DFT results

With HSE, we obtain for La on Hf's site next to interstitial H in monoclinic HfO2 (space group P21/c) (remark: the host may rearrange around La_Hf–H_i(+2)) a net spin moment at charge +2 of 2 μB.
With HSE, we obtain for a defect pair of a zirconium dopant on a gallium site and a hafnium dopant on a gallium site in monoclinic gallium oxide a net spin moment at charge +2 of 0 μB.
Calculations on a defect pair of a native carbon interstitial and a scandium dopant on a silicon site in 4H-silicon carbide with HSE (remark: Sc_Si–C_i(+3) can rearrange into a lower defect; Sc_Si–C_i(+3) may not be converged) yield a net spin moment at charge +3 of 0 μB.
Calculations on P on N's site next to interstitial N in wurtzite GaN (space group P63mc) with HSE (remark: P_N–N_i(+5) has rearranged away from the named sites; P_N–N_i(+5) may not be converged; the host may rearrange around P_N–N_i(+5)) yield a net spin moment at charge +5 of 0 μB.
Calculations on a defect pair of a zirconium dopant on an aluminum site and a zirconium dopant on an aluminum site in alpha-alumina (space group R3̄c, rhombohedral) with HSE (remark: another spin is within 0.1 eV) yield a net spin moment at charge 0 of 0 μB.
With HSE, we obtain for a defect pair of a magnesium dopant on a silicon site and a carbon dopant on a silicon site in low quartz (silica) (remark: C_Si–Mg_Si can rearrange into a lower defect) a net spin moment at charge 0 of 0 μB, a net spin moment at charge -1 of 1 μB and a net spin moment at charge -2 of 0 μB.
With HSE, we obtain for a defect pair of interstitial fluorine and a carbon dopant on an oxygen site in monoclinic zirconia (remark: C_O–F_i can rearrange into a lower defect) a net spin moment at charge -3 of 0 μB.